DFT results

crystal; method; remark; result; experiment
CaF2(111) (Fm-3m) contacted by Hf(0001) (P63/mmc); r2SCAN+rVV10 with HSE06 band edges; this method failed a lab check: a barrier's change between two metals on one substrate; "electron injection barrier 2.01 eV; hole injection barrier 7.48 eV"; -
I4/mmm VNi3(101) on P63mc ZnS(10-10) [4H polytype]; r2SCAN+rVV10 with HSE06 band edges; this method failed a lab check: a barrier's change between two metals on one substrate; "electron injection barrier 1.12 eV; hole injection barrier 2.32 eV"; -
Mo5Si3/Si(111), with interfacial Er; r2SCAN with HSE06 band edges; "this method failed its lab check; 4f levels left out"; "electron injection barrier 0.20 eV; hole injection barrier 0.92 eV"; -
Re on 6H-SiC(0001); r2SCAN with HSE06 band edges; this method failed its lab check; "electron injection barrier 1.34 eV; hole injection barrier 1.57 eV"; Re on SiC (6H): Schottky barrier for electrons = 0.8 eV (single crystal, (0001) face, 298 K, n-type, Si-face, XPS)
MgIr2/AlN(0001); r2SCAN with HSE06 band edges; this method failed its lab check; "electron injection barrier 2.76 eV; hole injection barrier 2.84 eV"; -
amorphous Sn0.6Al0.4O1.8 on GaN; r2SCAN with hybrid band edges; "a learned potential made the glass; this method failed a lab check: barrier for electrons"; conduction band offset (insulator relative to the semiconductor) -0.58 eV; -
CoSi2/6H-SiC(000-1); r2SCAN with HSE06 band edges; this method failed its lab check; "electron injection barrier 1.12 eV; hole injection barrier 1.79 eV"; CoSi2 on SiC (6H): Schottky barrier for electrons = 1.05 eV (n-type, annealed at 700 C), Schottky barrier for holes = 1.9 eV (p-type, annealed at 500-900 C, C-V)
YGa2/AlN(000-1); r2SCAN with HSE06 band edges; this method failed its lab check; "electron injection barrier 2.34 eV; hole injection barrier 3.27 eV"; -
MnF2(110) (P42/mnm) contacted by TiN(100) (Fm-3m); r2SCAN+rVV10 with HSE06 band edges; this method failed a lab check: a barrier's change between two metals on one substrate; "electron injection barrier 1.89 eV; hole injection barrier 2.92 eV"; -
NbBO4(110) (I41/amd) contacted by TaNi3(010) (Pmmn); r2SCAN+rVV10 with HSE06 band edges; this method failed a lab check: a barrier's change between two metals on one substrate; "electron injection barrier 0.46 eV; hole injection barrier 3.84 eV"; -
cubic perovskite-type KMgF3(110) with a Ni(111) overlayer; r2SCAN+rVV10 with HSE06 band edges; -; electron injection barrier 3.55 eV; -
RuAl/SiGe(100); r2SCAN with HSE06 band edges; this method failed its lab check; "electron injection barrier 0.74 eV; hole injection barrier 0.29 eV"; -